{"compound": "Hf2AlN MAX phase", "method": "r2SCAN meta-GGA", "a [angstrom]": 3.180, "c-axis lattice parameter [angstrom]": 14.28, "density [g/cc]": 10.57, "mean nearest-neighbor separation [angstrom]": 2.412, "minimum nearest-neighbour distance [angstrom]": 2.238}
{"compound": "SbAs3Te6", "space_group": "P21/m, monoclinic", "system": "Si atom occupying an As lattice site (SiAs) (site 1 of 3), 1 in 12", "method": "r2SCAN+D3(BJ)", "a [angstrom]": 11.96, "b-axis lattice constant [angstrom]": 4.069, "c-axis lattice parameter [angstrom]": 13.28, "mean dopant-site bond length (CN = 6) [angstrom]": 2.776, "volume change per atom [%]": -0.436}